DFT results

According to DFT (PBEsol), CuZnS₂ (P3m1, no. 156) has an E_form of -0.48 eV per atom.
According to DFT-LDA, a neutral missing nitrogen atom in zirconium nitride (I4/mmm, no. 139) (under -0.75% of biaxial strain in the (001) plane, 32-atom cell) has a density of states N(E) averaged over approximately EF ± 0.4 eV of 0.352 states/eV per atom.
At the DFT (PBEsol) level, LiRuIn₂ (110) (Fm-3m, no. 225) (4.5 Å film) shows a surface formation energy of 1.04 J m⁻².
According to MACE-MPA-0 (machine-learned potential), LuReNiAl (110) (F-43m, no. 216) (8.9 Å film) has a surface formation energy of 1.19 J m⁻².